otherwise clean InP(110) surface, reaction H* + H* → H2(g) (recombinative desorption) at two top atoms that face each other across a trough (In-H and P-H), slab model with a 1.47 nm² lateral cell / transition-state theory on rev-vdW-DF2//r²SCAN+rVV10 (remark: r2SCAN+rVV10 missed its lab check on barriers) / log10 of the rate constant of crossing the barrier in s⁻¹ (400 °C) 8.6 / log10 of the rate constant of crossing the barrier in s⁻¹ (550 °C) 9.4 / log10 of the rate constant of crossing the barrier in s⁻¹ (700 °C) 9.9